Simulation summary

When Hf4 N2 S1 Zn1 (space group P-6m2, no. 187) is calculated with r2SCAN meta-GGA, the cell volume per atom is 14.9 A^3/atom.
When Au1 Cu4 Er1 (space group F-43m, no. 216) ((001) biaxial strain, ε = -2.4%) is calculated with HSE06 hybrid DFT, the DOS near EF (about ±0.2 eV) is 0.379 states/eV per atom, the electron spin polarization in an energy window around EF is -7.13 % and the largest local magnetic moment (spin contribution) is 3.031 μ_B.
We ran PET-OMat-S (machine-learned potential) on Be2 Bi1 Li2 P1 (space group P4mm, no. 99) and found that its minimum optical phonon frequency ω_min at the Γ point (imaginary modes negative) is 81.05 cm^-1.
We ran HSEsol on Y2Ru2GeSi (space group P4mm) (at 4 GPa) and found that its DOS near EF (about ±0.2 eV) is 0.493 states/eV per atom.
When S5 Se1 Sn2 Zr1 (space group P3m1, no. 156) is calculated with rVV10, the cell volume per atom is 23.9 A^3/atom.
We ran r2SCAN meta-GGA on B6 Nb2 Ti1 (space group R-3m, no. 166) and found that its volumetric mass density is 6.119 g/cm3, its mean distance to the closest neighbouring atom is 1.979 angstrom, its a-axis lattice constant is 5.337 angstrom, its c lattice constant is 9.854 angstrom and its average of the 12 shortest interatomic distances from the Ti site is 2.418 angstrom.
We ran LDA (VWN) on Rb1 Se2 Y1 (space group R-3m, no. 166) and found that its calculated minimum direct band gap is 2.539 eV.
When Ir1 Lu1 Si3 (space group I4mm, no. 107) is calculated with PET-OMat-S (machine-learned potential), the elastic tensor component C44 is 51.51 GPa, the Hill-averaged Poisson ratio is 0.347, the aggregate compressional wave velocity VP is 4.640 km/s, the aggregate shear-wave velocity VS is 2.243 km/s and the Debye temperature from elastic constants is 292.8 K.